At the r2SCAN level, ordered CuSn0.5Si0.5S2 (#121) shows a lowest optical phonon at the zone centre (negative if imaginary) of 33.91 cm⁻¹.
According to r2SCAN, ordered InAs0.25P0.25Sb0.5 (#8) (+3.6% [010]/[100] shear strain) has a lowest optical phonon at the zone centre (negative if imaginary) of 36.24 cm⁻¹.
According to PET-MAD-S 1.6 (machine-learned potential), KGaPo2 (#140) has a lowest optical phonon at the zone centre (negative if imaginary) of 39.21 cm⁻¹.
According to HISS, FePd3 (#139) has a lowest optical phonon at the zone centre (negative if imaginary) of 141.7 cm⁻¹.
According to HSE06, B11 TiAu (ε_[001] = +0.8%, uniaxial) has a lowest optical phonon at the zone centre (negative if imaginary) of 104.8 cm⁻¹.
According to r2SCAN, In3AlNP3 (#8) has a lowest optical phonon at the zone centre (negative if imaginary) of 59.25 cm⁻¹.
At the PBEsol level, CdCN2 (#166) shows a lowest optical phonon at the zone centre (negative if imaginary) of 189.3 cm⁻¹, a mean electronic relative permittivity of 4.618, a long-wavelength refractive index (mean over directions) of 2.149 and a birefringence (extraordinary less ordinary index) of 0.739.
At the r2SCAN level, Au4InSn3 (#25) shows a lowest optical phonon at the zone centre (negative if imaginary) of 33.44 cm⁻¹.